Calculated properties

Task: estimate the r2SCAN and r2SCAN+rVV10 result for ordered MgTe0.5Se0.5 in P3m1.
Answer: ordinary refractive index 2.152 and nc 2.176

Q: What does r2SCAN give for Cu2S2Se2SiZn in C2?
A: The refractive index with the optical electric field at polar angle 36° from the z-axis and azimuthal angle 180° from the x-axis is 2.701, the nb is 2.704 and the refractive index with the optical electric field at polar angle 54° from the z-axis and azimuthal angle 0° from the x-axis is 2.795.

Q: What does r2SCAN give for Ag2AlBSe4 in I-4?
A: The ordinary refractive index is 2.680 and the nc is 2.587.

Task: estimate the r2SCAN and r2SCAN+rVV10 result for In2Se2Te2Zn in P1.
Answer: refractive index with the optical electric field at polar angle 46° from the z-axis and azimuthal angle 108° from the x-axis 2.768, refractive index with the optical electric field at polar angle 78° from the z-axis and azimuthal angle 7° from the x-axis 2.779 and refractive index with the optical electric field at polar angle 46° from the z-axis and azimuthal angle −95° from the x-axis 2.881